DFT results

## bare (110) face of InP, surface In atom (bonded to 3 P, and to Cl of the adsorbate; 0.3 Å below the adsorbate-free surface's top heavy atom) beside reacted SiHCl3 (split into Cl2HSi (on P) and Cl (on In)), surface coverage 0.68 nm⁻²
HSE06 ΔSCF on r2SCAN+rVV10 geometries results
remark: its lab check passed, but had no case like this; other products may be lower
binding energy offset of the indium 3d5/2 photoemission peak from the substrate's own peak: 0.10 eV

## uncovered (111) face of In2O3 in its bixbyite form, surface In atom (bonded to 5 O, and to O of the adsorbate; 0.9 Å below the adsorbate-free surface's top heavy atom) beside intact adsorbed MeOH, surface coverage 0.56 nm⁻²
PBEsol ΔSCF on r2SCAN+rVV10 geometries results
binding energy offset of the indium 3d5/2 photoemission peak from the substrate's own peak: -0.07 eV